formula & space group & system & method & remark & result \\
\hline
cubic SiC & F-43m & substitutional Mo on the Si site at the C-core 90° Shockley partial, Burgers vector 1/6⟨112⟩, line along ⟨110⟩, glide plane (111), core structure: glide set, with the double-period reconstruction, one defect per 12.3 Å of line & r²SCAN & - & nearest-neighbour distance of Mo in the bulk, charge state +1 1.99 Å; q_Löwdin(Mo), bulk, defect charge +1 1.10 e; Hirshfeld μ(Mo), bulk site, charge state +1 0.74 Bohr magnetons \\
(2×1)-reconstructed silicon (100) surface with one bromine atom bonded to each dimer atom & - & one impact of a neutral 50 eV Ar atom, θ = 75°, impact parameters 1.18 Å to Br at 2.1 Å above the top and 0.66 Å to Br at 2.1 Å above the top, T = 0 K, depth z positive into the slab from the highest host atom, z < 0 above it & r²SCAN molecular dynamics & one trajectory, not a mean & instantaneous depth of the bombarding particle 0.8 fs into the trajectory -5.91 Å; instantaneous depth of the bombarding particle 5 fs into the trajectory -5.74 Å; instantaneous depth of the bombarding particle 9.2 fs into the trajectory -5.57 Å; instantaneous depth of the bombarding particle 13.4 fs into the trajectory -5.40 Å; instantaneous depth of the bombarding particle 17.6 fs into the trajectory -5.23 Å; instantaneous depth of the bombarding particle 21.7 fs into the trajectory -5.06 Å \\
short-circuited Mo(110)/Hf0.5Zr0.5O2(001)/Mo(110) capacitor with a polar Pca2_1 film & - & 8 cation planes thick, ordered alloy, bcc Mo strained to fit the film, abrupt single-domain model, polarization counted from cubic fluorite, with Ti in place of the metal of the electrode's first plane at its top interface, polarized toward the top interface, planes counted from the interface that the polarization points away from & r²SCAN+rVV10 & not checked against measurements & layer-averaged cation Bader charge (cation layer 1) 2.42 e; layer-averaged cation Bader charge (cation layer 2) 2.67 e; layer-averaged cation Bader charge (cation layer 3) 2.67 e; layer-averaged cation Bader charge (cation layer 4) 2.67 e; layer-averaged cation Bader charge (cation layer 5) 2.67 e; layer-averaged cation Bader charge (cation layer 6) 2.67 e \\
hydroxylated monoclinic-HfO2(-111) carrying 2.3 terminal and 2.3 bridging OH/nm² & - & one impact of a neutral 25 eV Ar atom, incident along the normal, aimed at a point 0.1 Å from the highest Hf atom, on a line that passes 1.78 Å from O 0.7 Å below the top and 0.10 Å from Hf 1.7 Å below the top, slab at 0 K & r²SCAN molecular dynamics & one trajectory, not a mean & largest depth attained by Ar along the inward normal from the uppermost host atom (negative above it) 0.21 Å; closest-approach distance r_min of the projectile to any hydrogen atom 2.26 Å; closest-approach distance r_min of the projectile to any hafnium atom 1.57 Å; closest-approach distance r_min of the projectile to any oxygen atom 2.08 Å \\
cubic ordered Mg0.75Cd0.25Te & P-43m & O interstitial (O_i), ordered alloy & HSE & a lower state may be missing; this method missed its lab check & highest stable defect charge state 1 e; lowest charge state that is stable -2 e \\
hexagonal VN & P-6m2 & Pd diffusing by the vacancy mechanism, on the V sublattice, in a pair with one V vacancy & r²SCAN & not checked against measurements; a structure wasn't relaxed in its final electronic state & solute–vacancy binding energy (positive = attractive) 0.81 eV \\
the gas-phase ligand exchange IrCl3 + SiH2I2 → IrCl2I + SiH2ClI & - & - & PW6B95-D3(BJ)//ωB97X-D3(BJ) & not checked against measurements; strong spin-orbit coupling is left out & enthalpy of reaction at 298 K -69.8 kJ mol⁻¹ \\
sapphire (Al2O3) & - & Hg-on-Al substitution (HgAl), total magnetic moment 2 μB for q = +1 and 1 μB for q = 0 & HSE & such values missed their lab check & Franck–Condon shift d_FC in charge state +1, from the geometry of charge state 0 0.96 eV; dimensionless Huang–Rhys coupling constant S for the defect relaxing in charge state +1 from its charge 0 geometry 20; effective mode energy in charge state +1, one-dimensional +1/0 configuration coordinate 34 meV; Franck–Condon shift d_FC in charge state 0, from the geometry of charge state +1 1.05 eV; dimensionless Huang–Rhys coupling constant S for the defect relaxing in charge state 0 from its charge +1 geometry 22; effective mode energy in charge state 0, one-dimensional +1/0 configuration coordinate 35 meV \\
amorphous Ga-Zn oxide (Ga:Zn = 2:1) & - & Ga atom (bonded to 4 O; 3.70 Å from the defect) at an O vacancy holding one H (charge -1; as H on metal; the missing O was bonded to 3 Ga; nearest metals Ga at 1.5 Å, Ga at 1.7 Å, Ga at 2.1 Å, Zn at 3.6 Å and Ga at 3.6 Å) & r²SCAN & not checked against measurements; a learned potential made the glass; metals trap two of the electrons; without the cell's charged background, about 0.2 eV higher per unit of positive charge; with the core hole its sign may differ & Ga 1s binding energy shift in the initial-state approximation, relative to the Ga mean in the pristine film -0.26 eV; initial-state gallium 1s core-electron binding energy minus that of the same atom without the defect -0.10 eV \\
wurtzite GaN & - & As–B defect pair (AsN–BGa), charge 0, Cs symmetry, atom: the defect's B, with 3 N and 1 As as neighbours & r²SCAN & - & largest wavenumber from the one-atom partial Hessian (rest of the lattice frozen) 759 cm⁻¹; second-highest vibrational wavenumber from the single-atom partial Hessian (all other atoms frozen) 621 cm⁻¹; single-atom vibrational frequency in the softest direction with all other atoms frozen 605 cm⁻¹ \\
CH3OH* → CH2OH* + H* on Ru(10-15) with 2.2 trimethylenemethane units per nm² preadsorbed & - & 1.35 nm² cell, tmm: trimethylenemethane & rev-vdW-DF2 & this method missed its lab check on clean surfaces' barriers; the layer rearranges into a lower form than its reference; the layer has a lower arrangement that the search missed; the barrier may be far too high, as the path may not begin at the reactant's lowest pose; counts from the reactant's rearranged layer; the top may be too high, as its layer is in a higher form than the reactant's; the search may have missed a lower arrangement of the layer & energy barrier for the surface reaction from the adsorbed initial state 0.64 eV; reverse barrier referenced to the products adsorbed separately 0.92 eV \\
gaseous YCl3(C2H4) & - & name: trichloro(ethylene)yttrium & binary-encounter-Bethe (BEB) theory on G0W0 levels//ωB97X-D3(BJ) & not checked against measurements & total electron ionization cross section at 12 eV 0.302 Å²; total electron ionization cross section at 15 eV 3.27 Å²; total electron ionization cross section at 20 eV 8.00 Å²; total electron ionization cross section at 30 eV 14.2 Å²; total electron ionization cross section at 50 eV 19.1 Å²; total electron ionization cross section at 70 eV 19.8 Å² \\